Simulation summary

Task: estimate the HISS result for an O dangling bond (backed by two Hf) with F in place of the O near the interface of amorphous HfO2 on monolayer MoS2 (1.2 Å into the a-HfO₂ from interface 1) (remark: one site in one model; not checked against measurements).
Answer: passivation reaction energy (negative if exothermic) exchanging atoms with F2 molecules and O2 molecules (Fermi level at mid-gap of monolayer MoS2) -2.77 eV